First-principles data

formula & case & functional & remark & solution energy (taking up rutile SnO2 and NH3 and giving off β-Ga2O3 and H2O) [eV per Sn] \\
\hline
free-standing β-Ga2O3 (100) slab (C2/m phase) with 6 cation layers & indexed on a 12.2 × 3.0 × 5.8 Å cell, 2×1 cell, bare, doped with 1 Sn for Ga and 1 N for O per 35 Å² cell, dopants in the middle layers & one-shot HSE06 on r2SCAN+rVV10 orbitals and geometries & not checked against measurements & 1.624 \\